Calculated properties

Crystal & Space group & Case & Functional & Result \\
\hline
tetragonal Co5Be4Al & P4/mmm & - & DFT-r2SCAN & formation energy -0.23 eV/atom \\
tetragonal TiTc2 & I4/mmm & - & DFT-r2SCAN & volume 14.6 Å³/atom \\
tetragonal TlHfO(AsO4) & P41 & (001) surface plane & DFT-r2SCAN & surface energy 0.94 J/m2 \\
rhombohedral CaMg4O5(10-17) & R-3m & - & DFT-r2SCAN & surface energy 1.08 J/m2 \\